Simulation summary

SevenNet-0 (machine-learned potential) run on RuIrPtNi in Pmmm finished: lowest optical phonon frequency at Γ (imaginary shown as negative) = 39.16 cm^-1
PBE+U run on rutile-type manganese difluoride finished: lowest optical phonon frequency at Γ (imaginary shown as negative) = -78.25 cm^-1